First-principles data

Within CCSD(T)//PBE0-D3(BJ), the gas-phase reaction Ru(dmpd)2 → Ru(CH3C(CH2)CHC(CH2)CH2) + Hdmpd (Hdmpd: 2,4-dimethyl-1,3-pentadiene, dmpd: 2,4-dimethylpentadienyl) (remark: not checked against measurements) is found to have a reaction enthalpy at 298 K of 422.3 kJ/mol.
Within rev-vdW-DF2//r²SCAN+rVV10, a restructured bare (001) surface of monoclinic HfO$_2$ following uptake of 11.4 HBr per nm² (A = 1.05 nm² per surface cell) (remark: a rebuilt layer, which a real surface needn't reach) is found to have a shift of the vacuum level from the unmodified surface (against the potential deep in the slab) of 0.48 eV.
Within HISS + one-dimensional multiphonon theory with HSE06 coupling, Sn on Ga's site next to a vacancy of Ga in wurtzite GaN (P63mc) (net spin 3 μB at charge +1 and 2 μB at charge 0) (remark: the spin is unsure; from an extrapolated curve; depends on where the coupling is taken; such values missed their lab check badly, and real capture can be far faster) is found to have a direct multiphonon capture cross-section at 300 K (hole capture at charge 0) of 3.5e-16 cm².
Within DFT (r2SCAN), an extra Mo atom in hydrogenated amorphous silicon carbide (SiC:H) with 42% H (charge 0, mean over cells' lowest sites) (remark: the glass is a bond-switching model) is found to have a net spin moment of 0 μB.
A substitutional phosphorus impurity at the indium site in wurtzite indium nitride (#186) was studied in DFT (r2SCAN), where its distance from the P atom to its nearest neighbour, N (charge +2) equals 1.71 Å and its displacement of the P atom from the lattice site (charge +2) equals 0.01 Å.
Within DFT (r2SCAN), an O atom (bonded to 2 In and 1 Ga; to 2 In, 1 Ga and 1 Zn without the defect; 2.93 Å from the defect) at an O vacancy (charge +2; the missing O was bonded to 2 In, 1 Ga and 1 Zn; nearest metals Ga at 2.1 Å, In at 2.2 Å, In at 2.7 Å, Zn at 2.9 Å and Ga at 3.1 Å) in amorphous InGaZnO$_4$ with a low mass density of 4.75 g cm⁻³ (remark: such values missed their lab check; a learned potential made the glass; includes a lasting rearrangement of the glass) is found to have a quadrupole coupling C_Q of ¹⁷O of 4.19 MHz and a field-gradient asymmetry η of 0.53.
the reaction of the OH⁻ ion with GeH(SiH$_3$)F-H (a cluster model of SiGe) in water that breaks the Ge-H bond (3 additional explicit water molecules, 1 M etchant, associative mechanism) was studied in PBE0-D3(BJ)/SMD//B3LYP-D4 (remark: this method missed its lab check; ωB97M-V's barriers for Ge and SiGe are far above those from measured etch rates), where its Gibbs energy barrier at 25 °C (largest rise from the reactants or any minimum reached first) equals 88.7 kJ/mol and its log10 of the Eyring rate per bond in s⁻¹ (25 °C, 1 mol/L of etchant) equals -2.7.
(cyclopentadienyl)tris(dimethylamido)hafnium adsorbed on a full inhibitor layer of benzotriazole (bound by benzotriazole → C6H5N3*; 2.0 per nm²), less one molecule per cell, on clean W(110) (slab cell with a surface area of 1.48 nm²) was studied in rev-vdW-DF2//r²SCAN+rVV10 (remark: not checked against measurements), where its molecular adsorption energy (negative if bound) equals -2.05 eV.
Within r²SCAN+rVV10, the band of the O-C stretch of CH3 bonded to O (mixed with the skeletal bend at Hf bonded to five O; the 3rd highest in wavenumber of 3 such; one mode per cell) at the reacting site after the step O-H* + Hf(OMe)4 → O-Hf(OMe)3* + MeOH on α-cristobalite SiO$_2$(101) surface with 4.9 single silanol groups per nm² (A$_{cell}$ = 1.6 nm²) (remark: not checked against measurements; the product may have lower forms) is found to have an infrared intensity (per cell, field normal to the surface) of 9.5 km/mol.
Within PBEsol on rescaled r²SCAN geometries, a free-standing [100] nanowire (d = 1.65 nm) of molybdenum disilicide (MoSi$_2$) (#139) (51 atoms/cell, cell formula Mo$_{17}$Si$_{34}$) (remark: this method missed its lab check on elements' work functions) is found to have a work function of 4.53 eV.
Within hybrid DFT (HSE06), a silicon–carbon divacancy in 3C-silicon carbide (3C polytype, charge -1, spin 1/2, about Cs symmetry, nucleus: Si with 4 C at 1.83 to 1.91 Å, 1.83 Å from the atom with the most spin) (remark: the isotropic part lacks core polarization) is found to have a principal ²⁹Si hyperfine value (smallest in size) of 28.9 MHz, a principal ²⁹Si hyperfine value (middle in size) of 29.0 MHz and a principal ²⁹Si hyperfine value (largest in size) of 30.9 MHz.
The reaction O-H* + SiH(NMe2)3 → O-SiH(NMe2)2* + HNMe2 (first ligand exchange) on hydroxylated α-Al$_2$O$_3$(0001) with 15.3 bridging OH/nm² (lateral cell area of 1.37 nm²) was studied in ωB97M-V//r²SCAN+rVV10 (remark: r2SCAN+rVV10 missed its lab check on barriers), where its transition-state energy (relative to the separated reactants) equals 0.60 eV and its reverse barrier (from the adsorbed products) equals 1.81 eV.
Within DD-RSH-CAM, a substitutional chromium impurity at the gallium site in beta-gallium oxide (4i Wyckoff site, 6 O neighbours, mean distance 2.00 Å) (remark: less sure for a partly filled d or f shell; a charge may not be stable; the carriers may be the host's own; the host's gap may be too wide; this method missed its lab check) is found to have a transition level above valence band (+2/+1) of 1.33 eV and a transition level below conduction band (+2/+1) of 4.42 eV.
dissociative electron ionisation of an isolated RhI(CO)$_2$ molecule giving neutral Rh(CO)$_2$, I⁺ and 2 outgoing electrons was studied in ωB97M-V//ωB97X-D3(BJ) (remark: not checked against measurements; includes a large, rough spin-orbit shift), where its thermochemical threshold energy at 0 K equals 12.86 eV.
the reaction of adsorbed Al(CH$_3$) with adsorbed H to form adsorbed Al and adsorbed CH$_4$ on Rh(111) was studied in harmonic transition-state theory on r²SCAN+rVV10//rev-vdW-DF2 (remark: the same calculation in rev-vdW-DF2 missed its lab check on barriers; the slab's lower magnetic state isn't used), where its log10 of the forward rate constant in s⁻¹ (200 °C, per site at unit coverages) equals -5.5, its log10 of the forward rate constant in s⁻¹ (300 °C, per site at unit coverages) equals -2.3, its log10 of the forward rate constant in s⁻¹ (400 °C, per site at unit coverages) equals -0.1 and its log10 of the backward rate constant in s⁻¹ (300 °C, per site at unit coverages) equals 3.3.
atomic H adsorbed on bare NiSi(010), in the setting Pnma, whose b is the shortest axis (0.89/nm² coverage) was studied in vdW-DF2 (remark: the thin slab distorts; the surface is metastable, as it has a lower form), where its shortest bond from adsorbate H to surface Si equals 1.50 Å.
A neutral Re vacancy in Re (P63/mmc) was studied in PBEsol on rescaled r²SCAN geometries (remark: not checked against measurements), where its defect formation energy equals 3.47 eV.
Within harmonic transition-state theory on r²SCAN+rVV10//rev-vdW-DF2, AlH$_3$F(ads) → AlH$_2$F(ads) + H(ads) on Al-terminated Al$_3$Ta(110) (remark: the same calculation in rev-vdW-DF2 missed its lab check on barriers; only an estimate, as no saddle converged) is found to have a log10 of the forward rate constant in s⁻¹ (200 °C) of 12.5, a log10 of the forward rate constant in s⁻¹ (300 °C) of 12.8, a log10 of the forward rate constant in s⁻¹ (400 °C) of 13.0 and a log10 of the backward rate constant in s⁻¹ (300 °C, per site at unit coverages) of 13.1.
The reaction Al* + PMe3(g) → Al(PMe3)* at a top Al atom (originally bonded to 5 F) on α-AlF$_3$, (11$\bar{2}$0) surface (A = 1.39 nm² per surface cell) was studied in rev-vdW-DF2//r²SCAN+rVV10 (remark: not checked against measurements), where its reaction energy of the ligand's uptake equals -1.57 eV.
Within ωB97M-V//r²SCAN+rVV10, the reaction In(acac)2* + F* → In vacancy + InF(acac)2(g) at a top In atom (originally bonded to 6 F) on InF3(01-12) (1.17 nm² cell) (remark: not checked against measurements; a state may be metastable; crowded by its periodic images) is found to have a desorption energy of the etch product of 3.96 eV.
The removal of one surface atom as TiCl4(g) on initially bare TiN(111), ending in Ti, after replacing 6.5 N per nm² by 3 Cl each (A = 0.93 nm² per surface cell) was studied in r²SCAN+rVV10 (remark: not checked against measurements; a rebuilt layer, which a real surface needn't reach; an upper bound; r2SCAN+rVV10's magnetism here may be an artefact; the slab may be too thin), where its removal energy (at the easiest site found, with any ligands taken from the surface) equals 2.62 eV.
a 5-layer stack of MoS2 in AbA CaC AbA BcB CbC stacking (stacking written from the bottom layer up, anion sites capitalized) was studied in HSE06 on r²SCAN+rVV10 geometries (remark: not checked against measurements), where its conduction band minimum relative to the vacuum above (at K) equals -4.321 eV, its share of the conduction band minimum on layer 1 from the bottom equals 0.00 %, its share of the conduction band minimum on layer 2 from the bottom equals 100 %, its share of the conduction band minimum on layer 3 from the bottom equals 0.00 %, its share of the conduction band minimum on layer 4 from the bottom equals 0.00 % and its share of the conduction band minimum on layer 5 from the bottom equals 0.00 %.
Within ωB97X-D3(BJ), gaseous TiCl3(NSi2H6) (name: trichloro(disilylamido)titanium) is found to have a shortest Ti-Cl distance (center to ligand) of 2.179 Å, a longest Ti-Cl distance (center to ligand) of 2.187 Å, a Ti-N distance of 1.819 Å, a Cl-Ti-Cl angle of 111 degrees, a smallest Cl-Ti-N angle of 105 degrees and a largest Cl-Ti-N angle of 109 degrees.
Within B2GP-PLYP-D3(BJ)//ωB97X-D3(BJ), the gas-phase dissociative ionization e⁻ + CuCp(NCMe) → Cu(NCMe) + Cp⁺ + 2 e⁻ (NCMe: acetonitrile) (remark: not checked against measurements) is found to have a thermochemical threshold energy at 0 K of 11.77 eV.